DFT results

Crystal & System & Theory & Remark & Result \\
\hline
wurtzite GaN with Be on 16.7% of the cation sites and Ge on 16.7% of the cation sites & stress-free, one quasi-random Ga32Be8Ge8N48 cell, single domain & r²SCAN+rVV10 & this method missed its lab check & d$_{33}$ 2.0 pm/V; d$_{31}$ -1.0 pm/V; d$_{15}$ -2.1 pm/V; d33,f (clamped film, along c) 1.51 pm/V \\
polar orthorhombic (Pca21) Hf$_{0.5}$Zr$_{0.5}$O$_{2}$ with La on 9.38% of the cation sites and V on 9.38% of the cation sites & stress-free, one quasi-random Hf13Zr13La3V3O64 cell, single domain, axis 1 the long one and 3 along the polarization as counted from fluorite & LDA & not checked against measurements; uncertain, as one strain is very soft; functionals disagree widely & d$_{33}$ 0.3 pm/V \\